DFT results

We ran RPBE//rev-vdW-DF2 on the reaction SiH2F* → SiH2* + F* on Ni/Si-terminated NiSi(010) (axes b < a < c) (remark: not checked against measurements; a bond is so stretched that an adsorbate may be little more than its pieces) and found that its ΔE of reaction with adsorbates at infinite separation is -0.55 eV.

We ran HSE06 on silicon on the hafnium site near the interface of o-Hf0.5Zr0.5O2(100) on a-SiO2 (6.3 Å into the orthorhombic Hf0.5Zr0.5O2 from interface 1, at a site bonded to 7 O, Fermi level at the VBM of orthorhombic Hf0.5Zr0.5O2, against Si and hcp Hf) (remark: one site in one model; a hybrid's energy for a metal is a doubtful reference; not checked against measurements) and found that its defect formation energy E_f for q = +2 is 2.13 eV, its defect formation energy E_f for q = +1 is 3.43 eV, its defect formation energy E_f for q = 0 is 4.44 eV, its defect formation energy E_f for q = -1 is 9.56 eV and its defect formation energy E_f for q = -2 is 14.47 eV.

When cyclo[CH(O)CHCHCHCHCH] adsorbed on Ir(100) is calculated with rev-vdW-DF2, the q_Bader(ads) is -0.59 e, the Δφ on adsorption at 1.19 nm² per adsorbate is -1.02 eV and the highest harmonic wavenumber of the adsorbate is 3091 cm-1.

When the dissociation of adsorbed CpH into adsorbed Cp and H on Si/Ti-terminated Ti5Si3(0001) is calculated with optB88-vdW//rev-vdW-DF2 (remark: the same calculation in rev-vdW-DF2 missed its lab check; the program warned about an electronic state), the transition-state energy relative to the adsorbed reactant is 0.53 eV and the apparent activation energy relative to the gas-phase reactant is -1.57 eV.